Sn3S4Se2, sheet, +3% biaxial strain in its plane by LDA -> electron affinity χ 5.67 eV
YWN3 in C2/m, #12 by HSE06 -> theoretical E_g (direct) 1.474 eV
Al8C2S7O in Cm, #8 by HSE06 -> theoretical E_gap 3.12 eV
BaAg2Si in P63/mmc, #194 by HSEsol -> theoretical E_gap 0.00 eV
SrCa4Bi2O2 in Pmm2 by AM05 -> theoretical E_gap 0.46 eV
CsZn4Sb2As in P4/mmm, #123 by PET-OMat-S (machine-learned potential) -> lowest Γ-point phonon frequency excluding acoustic modes (imaginary reported as negative) 20.20 cm⁻¹
LaSeO in Cmce, #64, at the lattice parameters of LaSO by r2SCAN -> threshold energy for strong absorption (10 per micrometer) 2.417 eV, reflectance (589 nm) 26.52 %, refractive index at 589 nm 3.101, 589 nm extinction coefficient 0.252, refractive index at 193 nm 2.458, 193 nm extinction coefficient 1.264
PS3F in Pc, #7 by r2SCAN+D3(BJ) -> volume 22.3 Å3/atom